First-principles data

r2SCAN run on Hf2.25Ti0.75Ni20B6 (Fm-3m), random solid solution finished: mean atomic volume = 10.1 Å^3/atom
r2SCAN run on Nb12WO33 (C2), (001) surface, ending in half a plane of O over O and Nb, from the bulk band edges finished: ionization energy = 7.80 eV
r²SCAN with HSE06 band edges run on VTaO5 (P21/c), substitutional cobalt on the tantalum site, site 4e at 0.06 0.25 0.36, in the growth that favours it most finished: energy of formation for net charge -3 with the electron chemical potential at the VBM = 9.19 eV
r2SCAN run on Ag3Co(CN)6 (P-31m), (0001) surface, ending in half a plane of Ag over 3 N, from the bulk band edges finished: CBM depth below vacuum = 3.29 eV
HSE06 run on GdSr2SbO6 (P21/c), (001) slab, terminated by 2 O, with GdSb beneath, from the bulk band edges finished: ionization energy = 6.45 eV
r²SCAN with HSE06 band edges run on Zn3BeSe4 (P-43m), Zn vacancy (remark: further charges may be stable) finished: unpaired electron number in the q = +2 state = 0.00, unpaired electron number in the q = 0 state = 0.00, unpaired electron number in the q = -1 state = 1, unpaired electron number in the q = -2 state = 0.00
HSE06 run on monoclinic HfO2 (P21/c), Ti on Hf's site next to interstitial Li finished: net spin magnetic moment ms at defect charge +2 = 1 Bohr magnetons, net spin magnetic moment ms at defect charge +1 = 0 Bohr magnetons, net spin magnetic moment ms at defect charge 0 = 1 Bohr magnetons, net spin magnetic moment ms at defect charge -1 = 2 Bohr magnetons
r²SCAN+U+rVV10 run on MnCeLi2Cl8 (P2/m) finished: exfoliation energy (E_exf) = 11.2 meV/Å², layer exfoliation energy (ΔE_exf) = 46 meV/atom, exfoliation energy from a more stable stacking = 11.5 meV/Å², single-layer ionisation potential = 7.17 eV
HSE06 run on beta-carborundum, substitutional iron on the silicon site finished: ε(2+/1+) − Ev = 0.15 eV, Ec − ε(2+/1+) = 2.08 eV
r²SCAN+rVV10 with HSE06 band edges run on In3Sc2YSe6 (C2/m), substitutional zirconium on the yttrium site finished: zero-phonon line (ZPL) for electron capture at q = +1 = 0.47 eV, Franck-Condon shift dFC for capture of an electron by a center of charge +1 = 0.14 eV, emission peak energy for radiative electron capture in charge state +1 = 0.33 eV, 300 K emission peak width (FWHM) for capture of a CBM electron by the +1 charge state = 0.20 eV
r²SCAN+rVV10 run on Pt3PdSe8 (R-3m), (0001) slab, terminated by 4 Se, with PdPt3 beneath finished: outward shift δz of outer Se atoms with respect to mid-slab = 0.01 Å
r2SCAN run on Ru2TiGe (Fm-3m), (111) surface, ending in half a plane of Ti over Ru finished: mean of the two principal surface stresses (tension positive) = 1.8 N/m